Computed values

Formula, Space group, System, Method, Remark, Result
N_O in amorphous In-Ga-Zn-O (In:Ga:Zn = 1:2:1), -, O site originally coordinated by two Ga at 1.82 and 1.87 Å and one In at 2.08 Å, HISS, "a learned potential made the glass; not checked against measurements, and a related check on crystals missed; one site in one model; includes a lasting rearrangement of the glass", (+1/−1) defect level below the bottom of the conduction band 1.32 eV; (+1/−1) defect level above the top of the valence band 2.36 eV
Si-I, -, "selenium–chlorine complex (Se_Si–Cl_i), charge 0, spin 1/2, about Cs symmetry, nucleus: Cl with 1 Si at 2.06 Å, part of the defect, 3.03 Å from the atom with the most spin", r2SCAN on HSE06 geometries, "probably depends on the cell's size; sensitive to the k-mesh; rough, as it's sensitive to the k-mesh; the isotropic part lacks core polarization; in a test radical the isotropic part was over 25% off the all-electron value", ³⁵Cl isotropic HFCC 10.8 MHz; anisotropic HFCC b for ³⁵Cl (A∥ = a_iso + 2b) 1.09 MHz
wurtzite GaN, -, "aluminum–phosphorus complex (Al_Ga–P_N), spin-polarized, total moment 1 μB at charge state +1 and 0 μB at charge state 0", HISS, the pair isn't bound at some charges; such values missed their lab check, "accepting-mode phonon energy ħΩ for charge state +1, along the +1/0 configuration coordinate 38 meV; Franck–Condon energy EFC in final charge state 0, from the ground-state geometry of initial charge state +1 0.60 eV; S (q = 0, from the q = +1 geometry) 12; accepting-mode phonon energy ħΩ for charge state 0, along the +1/0 configuration coordinate 45 meV; emission FWHM at 0 K for electron capture in charge state +1 0.44 eV"
wet-etch step in which aqueous H2O2 breaks the Hf-O bond of the HfO2 cluster model HfF3-OHf(OH)3 while keeping its own O-O bond, -, "3 extra explicit H2O, [etchant] = 1 M, incoming ligand coordinates to the metal first", PBE0-D3(BJ)/SMD//B3LYP-D4, "this method missed its lab check; the change with temperature is unreliable; the metal has fewer neighbors than in many solids, so may react far more easily than its film; the metal may hold too few waters; ωB97M-V's barriers on metals are below measured ones; forms with a further bridge, which can be much lower, were left out", base-10 logarithm of the per-bond Eyring rate in s⁻¹ at 80 °C and an etchant concentration of 1 mol L⁻¹ 4.5
amorphous In-Ga oxide (In:Ga = 1:5), -, "O atom (bonded to 3 Ga; 3.02 Å from the defect) at an O vacancy (charge 0; the missing O was bonded to 3 Ga; nearest metals Ga at 1.5 Å, Ga at 1.6 Å, Ga at 2.1 Å, Ga at 3.3 Å and Ga at 3.4 Å)", r²SCAN, such values missed their lab check; a learned potential made the glass, oxygen-17 quadrupolar coupling C_Q 6.65 MHz; asymmetry ηQ of the quadrupole coupling tensor 0.28
4H-SiC, -, "sulfur–vacancy complex (S_C–v_Si), 4H structure, net charge -2, Cs-symmetric geometry", RPBE at r2SCAN's lattice, -, mean S–Si distance (defect S to 3 Si neighbours) 2.189 Å
monoclinic ZrO2, P21/c, "Ca on Zr's site next to Cl on O's site, in its lowest form at each charge", HSE06, "the supercell may bias an open shell's anisotropy; unreliable, as a carrier is only weakly bound; not checked against measurements", "slope of defect formation energy vs. (001) biaxial tensile strain, charge state -2, Fermi level at VBM -467 meV/%; ∂E_form/∂ε for [100] uniaxial loading with free lateral relaxation, tensile strain positive, charge -2, Fermi energy at the VBM -136 meV/%"
reaction SiH2I2* → SiH2I* + I* on Si-terminated PtSi(011) (axes b < a < c) precovered with 3.8 CH3 per nm², -, in-plane cell area 1.58 nm², r2SCAN+rVV10//rev-vdW-DF2, the same calculation in rev-vdW-DF2 missed its lab check on clean surfaces' barriers; it binds differently on the clean surface, "TS energy shift, covered minus clean surface, gas-referenced 0.06 eV"
reaction Hf(N(CH3)2)3(Cp)* → Hf(cyclo[CCHCHCHCH])(N(CH3)2)3* + H* on Hf/N-terminated HfN(100), -, -, optB88-vdW//rev-vdW-DF2, the same calculation in rev-vdW-DF2 missed its lab check, "activation energy from the adsorbed reactant 0.82 eV; apparent activation barrier, referenced to the gas-phase reactant -1.83 eV"
H-Ge(111) surface with each top Ge atom singly terminated, -, "etch step (*Ge)3Ge(NH2) + H2O(g) → (*Ge)2Ge(NH2)(OH) + *GeH (H2O breaking the Ge-Ge back bond), simulation cell of 1.25 nm²", HSE06-D3(BJ)//r2SCAN+rVV10 with a ωB97M-V cluster correction, not checked against measurements, adsorption energy ΔE_ads of the unreacted species (more negative = more strongly bound) -0.31 eV; relative energy of the product (separated reactants = 0) 0.77 eV
monolayer SnS2 on a polar monolayer of CuGaP2Se6, -, "√3×√3 on 1×1 cells, rotated by 30°, the polar layer strained to fit, the polar layer's dipole away from SnS2, which lies on its side without the Cu", rev-vdW-DF2 with spin-orbit coupling, not checked against measurements, calculated bandgap energy 0.60 eV
"Au/Ni(111) (single adatom, 1.5% biaxial compression)", -, -, transition-state theory on RPBE, "not checked against measurements; only a scale, as the barrier is under 3 kT", jump rate per path along the easiest diffusion direction at 25 °C 6.7e+10 s⁻¹; jump rate per path along the easiest diffusion direction at 100 °C 1.1e+11 s⁻¹; jump rate per path along the easiest diffusion direction at 250 °C 2.1e+11 s⁻¹; jump rate per path along the easiest diffusion direction at 400 °C 3e+11 s⁻¹